Simulation summary

At the DFT (r2SCAN) level, Pt2SbS4 (I41/a) shows a DOS at the Fermi level of 0.32 per eV per atom. At the DFT (r2SCAN) level, Ba₂GaPPd₆ (R3̄m, #166) shows a Ba 5d PDOS at EF (states/eV/Ba atom) of 0.069, a Pd 4d PDOS at EF (states/eV/Pd atom) of 0.12, a Ga 4s PDOS at EF (states/eV/Ga atom) of 0.001, a Ga 4p PDOS at EF (states/eV/Ga atom) of 0.059 and a P 3p PDOS at EF (states/eV/P atom) of 0.21. At the DFT (r2SCAN) level, Ag₁₀S₁₁Si₃ (P1̄, #2) shows an atomic volume of 20.5 Å3/atom. At the hybrid DFT (HSE06) level, AgF₆NiZn (C2/c, #15) shows a magnitude of the largest Ni magnetic moment within atomic spheres of 1.73 Bohr magnetons and a magnitude of the largest Ag magnetic moment within atomic spheres of 0.64 Bohr magnetons. At the DFT (r2SCAN) level, Sc4C2Sb (Cmcm) shows an electron occupation of the 3d subshell per scandium atom of 1.8, an electron occupation of the 2p subshell per carbon atom of 3.5, an occupied C 2p band centre relative to EF of -2.03 eV, an electron occupation of the 5s subshell per antimony atom of 1.6, an occupied Sb 5s band centre relative to EF of -9.95 eV and an electron occupation of the 5p subshell per antimony atom of 4.0. According to r2SCAN + spin-orbit coupling, CuGaIrTa (F4̄3m, #216) has a valence-band spin-splitting energy of 25 meV, a valence-band spin-splitting coefficient α of 0.22 eV Å and a conduction band spin-splitting energy of 0.00 meV. According to DFT (r2SCAN), MgRu₄Sn₆ (I4̄2m, #121) has a L* (CIELAB colour) of 71, an a* value of 1, a b* value of -6 and a chroma in the CIE L*a*b* colour space of 6. According to DFT (r2SCAN), GeNi₄P₃Y₂ (P4mm, #99) has an absorption cross section per unit volume of a small sphere in water from 400 to 700 nm of 17 μm²/μm³ and an absorption cross section per unit volume of a small sphere in water from 700 to 1350 nm of 6.7 μm²/μm³. According to r2SCAN+rVV10, Cs2Na2PuS4 (C2/m) has a spacing between the uppermost valence band and the next one of like spin of 0.09 eV. At the DFT (r2SCAN) level, Cd₂Cs (Imma, #74) shows a L* (CIELAB colour) of 75, an a* value of 0.00, a b* value of -7 and a chroma in the CIE L*a*b* colour space of 7. According to hybrid DFT (HSE06), KNiPO₄·H₂O (Pmn2₁, #31) has a calculated direct gap Eg^dir of 5.55 eV. According to DFT (r2SCAN), CaHf₃N₆Zr₂ (C2/m, #12) has a R(450 nm) of 21 %, a R(550 nm) of 72 %, a R(633 nm) of 79 % and a R(650 nm) of 79 %. At the r2SCAN+rVV10 level, Cs₃I₉Y₂ (P6₃/mmc, #194) shows an E_hull of 1 meV/atom, a cohesive energy (E_coh) of 3.45 eV per atom, a theoretical density of 4.48 g/cm³ and a formation energy per atom including spin-orbit coupling of -1.713 eV per atom. According to DFT (r2SCAN), MnPt3Ga (C2/c) has a magnitude of the spin contribution to the manganese magnetic moment in the presence of SOC of 3.91 Bohr magnetons. At the r2SCAN shifted to the HSE06 gap level, CaCu₃Ga₂Nb₂O₁₂ (Pn3̄, #201) shows a long-wavelength refractive index of 2.17, an electronic contribution to the dielectric constant of 4.72, a n(589 nm) of 2.24, an Abbe number of 24, a photon energy at which the direct absorption coefficient reaches 1 μm⁻¹ of 3.63 eV and a calculated blueshift of the absorption onset from the bandgap of 0.01 eV. At the DFT (r2SCAN) level, B2 ScAl (Pm-3m) shows an electron occupation of the 3d subshell per scandium atom of 2.0, an occupied Sc 3d band centre relative to EF of -1.92 eV, an electron occupation of the 3p subshell per aluminum atom of 2.4 and an occupied Al 3p band centre relative to EF of -2.76 eV. At the hybrid DFT (HSE06) level, Ag₂F₆Mn (P3̄, #147) shows a calculated VBM–CBM gap of 2.90 eV. According to DFT (r2SCAN), TaZr (P4/nmm, #129) has a Bader volume averaged over Zr sites of 19.5 Å3 and a Bader volume averaged over Ta sites of 21.6 Å3. At the r2SCAN+rVV10 level, C₈H₁₆Cl₂N₄O₂ (P2₁, #4) shows an effective mass of electrons along the crystallographic a axis of 2.0 m0 and a b-axis electron effective mass of 2.9 m0. According to r2SCAN+U shifted to the HSE06 gap, CaO₄V₂ (P1, #1) has a long-wavelength refractive index of 2.06, an electronic contribution to the dielectric constant of 4.24, a n(589 nm) of 2.15, a long-wavelength refractive-index anisotropy of 0.051, a birefringence at a wavelength of 589 nm of 0.082 and a photon energy at which the direct absorption coefficient reaches 1 μm⁻¹ of 2.60 eV. According to DFT (r2SCAN), Ta5Cu4Ge4 (I4/m) has a Drude plasma energy ħΩ_p of 2.65 eV, a Fermi velocity vF (rms) of 3.94 ×10⁵ m/s, a product of resistivity and mean free path of 28.5 ×10⁻¹⁶ Ω m², a ħω_p,min of 2.33 eV, a highest plasma frequency ωp in any direction of 3.21 eV and a product of bulk resistivity and mean free path (ρ0λ) along the optimal axis of 20.3 ×10⁻¹⁶ Ω m². At the r2SCAN shifted to the HSE06 gap level, BaGeSr (Pnma, #62) shows a calculated blueshift of the absorption onset from the bandgap of 0.03 eV, a photon energy at which the direct absorption coefficient reaches 10 μm⁻¹ of 1.37 eV, an absorption coefficient at 589 nm from direct transitions of 45 per μm and an ideal solar cell efficiency for a 0.5 μm thick absorber with direct absorption only of 6.6 %. At the r2SCAN+rVV10 level, BiCa (P6₃/mmc, #194) shows a ρ × λ (worst axis) of 94.6 ×10⁻¹⁶ Ω m². At the r2SCAN+U level, Na₂CoU₂(C₂O₄)₆·4H₂O (P1̄, #2) shows a ratio of bulk modulus to shear modulus of 2.13, a vl of 4.54 km/s, a shear-wave speed cs of 2.44 km/s, an average sound velocity of 2.72 km/s, a Debye temperature of 364 K and a minimal lattice thermal conductivity (k_min) of 1.1 W m-1 K-1.